DFT results

Compound & System & Theory & Remark & Percentage of sites with q = 0 as the lowest-energy charge state [%] \\
\hline
V_O defect in amorphous In-Ga-Zn oxide, In/Ga/Zn = 2/1/2 & electron chemical potential at the CBM, 27 sampled sites that can bind excess electrons & r2SCAN meta-GGA & a learned potential made the glass; not checked against measurements & 11 \\